a-In–Ga–Zn–O with cation ratio In:Ga:Zn = 5:1:6, Zn atom (with a share of the trapped electrons; neighbours O at 2.05, 2.13 and 2.17 Å; nearest metal Zn at 2.60 Å; 1.56 Å from the defect) at an O vacancy (charge 0; the missing O was bonded to 4 Zn; nearest metals Zn at 1.5 Å, Zn at 1.6 Å, Zn at 1.7 Å, Zn at 2.9 Å and Zn at 3.2 Å) by LAK ΔSCF on r²SCAN geometries (remark: not checked against measurements; a learned potential made the glass) → ΔBE(Zn 2p) relative to the Zn mean in the defect-free film 0.25 eV
amorphous Ga-Zn-O with Ga:Zn = 1:5, Zn atom (neighbours O at 1.90, 1.97 and 2.06 Å; H at 1.63 Å; nearest metal Zn at 2.83 Å; 1.63 Å from the defect) at an O vacancy holding one H (charge +1; as H on metal; the missing O was bonded to 1 Ga and 2 Zn; nearest metals Zn at 1.7 Å, Zn at 1.9 Å, Ga at 2.4 Å, Zn at 2.8 Å and Zn at 2.8 Å) by HSE06 ΔSCF on r²SCAN geometries (remark: not checked against measurements; a learned potential made the glass; without the cell's charged background, about 0.2 eV higher per unit of positive charge) → ΔBE(Zn 2p) relative to the Zn mean in the defect-free film 0.48 eV
amorphous In-Zn-O with In:Zn = 1:5, Zn atom (neighbours O at 1.90, 1.92, 1.95 and 2.33 Å; nearest metal Zn at 2.81 Å; 2.64 Å from the defect) at an O vacancy (charge +2; the missing O was bonded to 2 In and 2 Zn; nearest metals In at 2.4 Å, In at 2.5 Å, Zn at 2.6 Å, Zn at 2.6 Å and Zn at 3.4 Å) by r²SCAN ΔSCF (remark: not checked against measurements; a learned potential made the glass; without the cell's charged background, about 0.2 eV higher per unit of positive charge) → ΔBE(Zn 2p) relative to the Zn mean in the defect-free film 0.40 eV
amorphous In-Zn-O with In:Zn = 1:2, Zn atom (neighbours O at 1.96, 1.96 and 2.03 Å; H at 1.62 Å; nearest metal In at 2.80 Å; 1.62 Å from the defect) at an O vacancy holding one H (charge -1; as H on metal; the missing O was bonded to 2 In and 2 Zn; nearest metals In at 1.9 Å, Zn at 2.1 Å, Zn at 2.1 Å, In at 2.2 Å and Zn at 3.5 Å) by r²SCAN ΔSCF (remark: not checked against measurements; a learned potential made the glass; it may ionize in a larger cell; metals trap two of the electrons, and in HSE06 such forms are almost never as stable as charge +1; without the cell's charged background, about 0.2 eV higher per unit of positive charge) → ΔBE(Zn 2p) relative to the Zn mean in the defect-free film 0.07 eV
zinc-blende ZnS (F-43m), Cl-for-S substitution (Cl(S)), charge +1, atom: Zn with 3 S at 2.28 to 2.29 Å and 1 Cl at 2.57 Å, 2.6 Å from the defect by PBEsol ΔSCF on r²SCAN geometries (remark: such values missed their lab check, which had only other elements) → Zn 2p core-electron binding energy shift (ΔCEBE) relative to the pristine lattice 0.72 eV
amorphous In-Ga-Zn oxide (In:Ga:Zn = 1:3:6), Zn atom (neighbours O at 1.91, 1.99, 2.00 and 2.07 Å; nearest metal Ga at 2.96 Å; 2.43 Å from the defect) at interstitial H (charge +1; as a hydroxyl; nearest metals Zn at 2.3 Å, Zn at 2.4 Å, Zn at 2.5 Å, Zn at 2.6 Å and In at 2.8 Å) by r²SCAN ΔSCF (remark: not checked against measurements; a learned potential made the glass; includes a lasting rearrangement of the glass; without the cell's charged background, about 0.2 eV higher per unit of positive charge) → ΔBE(Zn 2p) relative to the Zn mean in the defect-free film -0.33 eV
amorphous Ga-Zn-O with Ga:Zn = 1:2, Zn atom (with a share of the trapped electrons; neighbours O at 1.93, 2.04 and 2.05 Å; nearest metal Zn at 2.48 Å; 4.13 Å from the defect) at interstitial H (charge -1; as a hydroxyl; nearest metals Zn at 2.3 Å, Zn at 2.4 Å, Zn at 2.6 Å, Zn at 2.7 Å and Ga at 3.0 Å) by HSE06 ΔSCF on r²SCAN geometries (remark: not checked against measurements; a learned potential made the glass; metals trap two of the electrons, and in HSE06 such forms are almost never as stable as charge +1; includes a lasting rearrangement of the glass; without the cell's charged background, about 0.2 eV higher per unit of positive charge) → ΔBE(Zn 2p) relative to the Zn mean in the defect-free film -0.53 eV
amorphous In-Zn oxide (In:Zn = 1:3), Zn atom (neighbours O at 2.01, 2.06, 2.10 and 2.25 Å; H at 1.63 Å; nearest metal Zn at 3.14 Å; 1.63 Å from the defect) at an O vacancy with one H 2.1 Å away (charge -1; as H on metal; the missing O was bonded to 2 In and 2 Zn; the metals nearest to the vacant site are Zn at 1.7 Å, In at 2.0 Å, Zn at 2.3 Å, In at 2.6 Å and Zn at 2.6 Å) by HSE06 ΔSCF on r²SCAN geometries (remark: not checked against measurements; a learned potential made the glass; it may ionize in a larger cell; metals trap two of the electrons, and in HSE06 such forms are almost never as stable as charge +1; without the cell's charged background, about 0.2 eV higher per unit of positive charge) → ΔBE(Zn 2p) relative to the Zn mean in the defect-free film -0.24 eV